Simulation summary

We ran r2SCAN on HSE06 geometries on Ta on Ga's site in zinc-blende GaAs (F-43m) (charge +1, spin 1/2, about D2d symmetry) and found that its integrated spin density summed over all As sites is 0.06 electrons, its integrated spin density summed over all Ga sites is 0.15 electrons and its integrated spin density summed over all Ta sites is 0.79 electrons.
When As on N's site next to interstitial H in wurtzite GaN (P63mc) (charge 0, spin 1/2, about Cs symmetry) is calculated with PBEsol on HSE06 geometries (remark: this charge is never the stable one), the integrated spin density summed over all As sites is 0.01 electrons, the integrated spin density summed over all Ga sites is 0.33 electrons, the integrated spin density summed over all H sites is 0.20 electrons and the integrated spin density summed over all N sites is 0.47 electrons.